First-principles data

[r2SCAN+rVV10] initially unpassivated copper (110) surface with fluorine adsorbed to an areal density of 22.3 atoms/nm², 0.72 nm² supercell (remark: a rebuilt layer, which a real surface needn't reach; from a provisional projection): arithmetic mean of the F-Cu ICOHP over added F atoms bonded to 3 Cu = -1.11 eV, mean F-Cu bond order (ICOBI) for added F bonded to 3 Cu = 0.12